Computed values

formula  space group  theory  G [GPa]  E [GPa]
Ho-Ti-Sn compound HoTi₆Sn₄  R-3m  r2SCAN+rVV10  56  142
manganese nickel germanide (MnNi₁₅Ge₄)  P4/mmm  r2SCAN  98  255